When the N_{O}–Cl_{O} center in monoclinic ZrO₂ (charge +3, spin 1/2, on the O site with 3 Zr at a mean 2.09 Å and the O site with 3 Zr at a mean 2.09 Å, about C1 symmetry, nucleus: O with 3 Zr at 2.07 to 2.14 Å, 2.7 Å from the atom with the most spin) is calculated with hybrid DFT (HSE06), the ¹⁷O principal hyperfine coupling constant (smallest in magnitude) is -4.28 MHz, the intermediate-magnitude principal value of the ¹⁷O hyperfine tensor is -4.35 MHz, the principal component of A(¹⁷O) with the largest absolute value is -19.0 MHz and the core-polarization contribution to the ¹⁷O isotropic hyperfine coupling constant is 3.89 MHz. We ran hybrid DFT (HSE06) on the V_{O}–Nb_{Hf} center in monoclinic HfO₂ [P2₁/c] (charge -2, spin 1/2, on the O site with 4 Hf at a mean 2.20 Å, about C1 symmetry, nucleus: O with 3 Hf at 2.12 to 2.15 Å and 1 Nb at 2.26 Å, 2.26 Å from the atom with the most spin) and found that its ¹⁷O principal hyperfine coupling constant (smallest in magnitude) is 0.93 MHz, its intermediate-magnitude principal value of the ¹⁷O hyperfine tensor is 2.96 MHz, its principal component of A(¹⁷O) with the largest absolute value is -9.53 MHz and its core-polarization contribution to the ¹⁷O isotropic hyperfine coupling constant is 1.69 MHz. We ran hybrid DFT (HSE06) on Ge on Al's site next to Ge on Al's site in alpha-Al2O3 [R-3c] (charge +1, spin 1/2, about C3 symmetry, nucleus: O with 3 Al at 1.85 to 2.00 Å and 1 Ge at 1.89 Å, 1.89 Å from the atom with the most spin, mean of 3 alike) (remark: this charge is never the stable one) and found that its ¹⁷O principal hyperfine coupling constant (smallest in magnitude) is -106 MHz, its intermediate-magnitude principal value of the ¹⁷O hyperfine tensor is -106 MHz, its principal component of A(¹⁷O) with the largest absolute value is -163 MHz and its core-polarization contribution to the ¹⁷O isotropic hyperfine coupling constant is 13.6 MHz. When Cl on O's site next to Fe on Ga's site in β-Ga2O3 [C2/m] (charge +1, spin 5/2, on the O site with 3 Ga at a mean 1.91 Å and the Ga site with 6 O at a mean 2.00 Å, about C1 symmetry, nucleus: O with 3 Ga at 1.88 to 2.04 Å and 1 Fe at 2.13 Å, 2.13 Å from the atom with the most spin) is calculated with hybrid DFT (HSE06), the ¹⁷O principal hyperfine coupling constant (smallest in magnitude) is -6.76 MHz, the intermediate-magnitude principal value of the ¹⁷O hyperfine tensor is -7.11 MHz, the principal component of A(¹⁷O) with the largest absolute value is -14.4 MHz and the core-polarization contribution to the ¹⁷O isotropic hyperfine coupling constant is 1.89 MHz.